## amorphous indium-zinc oxide (1:2 In:Zn), Zn atom (bonded to 4 O; 2.93 Å from the defect) at an O vacancy holding one H (charge +1; as H on metal; the missing O was bonded to 2 In and 2 Zn; nearest metals Zn at 2.0 Å, In at 2.1 Å, Zn at 2.1 Å, In at 2.5 Å and Zn at 2.9 Å)
r²SCAN results
remark: not checked against measurements; a learned potential made the glass; without the cell's charged background, about 0.2 eV higher per unit of positive charge; with the core hole its sign may differ
Zn 1s BE shift (initial state only) vs. mean Zn BE of the defect-free film: -0.20 eV
Zn 1s binding energy shift without final-state effects, relative to the same atom in the absence of the defect: 0.06 eV

## amorphous gallium-zinc oxide (1:5 Ga:Zn), Zn atom (bonded to 3 O; 3.45 Å from the defect) at an O vacancy holding one H (charge -1; as H on metal; the missing O was bonded to 4 Zn; nearest metals Zn at 1.6 Å, Zn at 1.8 Å, Zn at 2.1 Å, Zn at 2.3 Å and Zn at 3.1 Å)
r²SCAN results
remark: not checked against measurements; a learned potential made the glass; it may ionize in a larger cell; metals trap two of the electrons, and in HSE06 such forms are almost never as stable as charge +1; without the cell's charged background, about 0.2 eV higher per unit of positive charge; with the core hole its sign may differ
Zn 1s BE shift (initial state only) vs. mean Zn BE of the defect-free film: 0.77 eV
Zn 1s binding energy shift without final-state effects, relative to the same atom in the absence of the defect: -0.03 eV

## amorphous Ga-Zn oxide (Ga:Zn = 1:1), Zn atom (neighbours O at 1.97, 2.00 and 2.06 Å; H at 1.58 Å; nearest metal Zn at 2.78 Å; 1.58 Å from the defect) at an O vacancy holding one H (charge +1; as H on metal; the missing O was bonded to 1 Ga and 2 Zn; nearest metals Zn at 1.6 Å, Zn at 1.9 Å, Ga at 2.8 Å, Ga at 3.2 Å and Ga at 3.4 Å)
r²SCAN results
remark: not checked against measurements; a learned potential made the glass; includes a lasting rearrangement of the glass; without the cell's charged background, about 0.2 eV higher per unit of positive charge; with the core hole its sign may differ
Zn 1s BE shift (initial state only) vs. mean Zn BE of the defect-free film: 0.79 eV
Zn 1s binding energy shift without final-state effects, relative to the same atom in the absence of the defect: 0.76 eV

## amorphous phase of In-Ga-Zn-O with 1:3:6 cation stoichiometry, Zn atom (with a share of the trapped electrons; neighbours O at 1.93, 2.02 and 2.12 Å; nearest metal Zn at 2.51 Å; 2.54 Å from the defect) at interstitial H (charge -1; as a hydroxyl; nearest metals Zn at 2.5 Å, Ga at 2.5 Å, Zn at 2.5 Å, Ga at 2.7 Å and Zn at 3.0 Å)
r²SCAN results
remark: not checked against measurements; a learned potential made the glass; metals trap two of the electrons, and in HSE06 such forms are almost never as stable as charge +1; includes a lasting rearrangement of the glass; without the cell's charged background, about 0.2 eV higher per unit of positive charge; with the core hole its sign may differ
Zn 1s BE shift (initial state only) vs. mean Zn BE of the defect-free film: 0.74 eV
Zn 1s binding energy shift without final-state effects, relative to the same atom in the absence of the defect: 0.83 eV

## amorphous gallium-zinc oxide (1:2 Ga:Zn), Zn atom (bonded to 5 O; to 4 O without the defect; 2.52 Å from the defect) at an O vacancy holding two H (charge +2; as one H on metal and a hydroxyl; the missing O was bonded to 1 Ga and 3 Zn; nearest metals Ga at 1.7 Å, Zn at 2.3 Å, Zn at 2.8 Å, Zn at 3.0 Å and Zn at 3.4 Å)
r²SCAN results
remark: not checked against measurements; a learned potential made the glass; without the cell's charged background, about 0.2 eV higher per unit of positive charge; with the core hole its sign may differ
Zn 1s BE shift (initial state only) vs. mean Zn BE of the defect-free film: 0.01 eV
Zn 1s binding energy shift without final-state effects, relative to the same atom in the absence of the defect: 0.57 eV

## amorphous indium-zinc oxide (1:5 In:Zn), Zn atom (with a share of the trapped electrons; neighbours O at 1.96 and 2.02 Å; H at 1.76 Å; nearest metal Zn at 2.51 Å; 1.71 Å from the defect) at an O vacancy with one H 2.7 Å away (charge -1; as H on metal; the missing O was bonded to 4 Zn; the metals nearest to the vacant site are Zn at 1.6 Å, Zn at 1.7 Å, Zn at 1.7 Å, Zn at 2.8 Å and Zn at 3.1 Å)
r²SCAN results
remark: not checked against measurements; a learned potential made the glass; metals trap two of the electrons, and in HSE06 such forms are almost never as stable as charge +1; without the cell's charged background, about 0.2 eV higher per unit of positive charge; with the core hole its sign may differ
Zn 1s BE shift (initial state only) vs. mean Zn BE of the defect-free film: 1.25 eV
Zn 1s binding energy shift without final-state effects, relative to the same atom in the absence of the defect: 0.92 eV